According to SOGGA, ZnLiKSe$_{2}$ [I$\bar{4}$m2] has a bulk modulus B$_{0}$ of 29 GPa.

At the BLYP level, BaCa3Zn2 [P4mm] shows a bulk modulus B$_{0}$ of 27 GPa.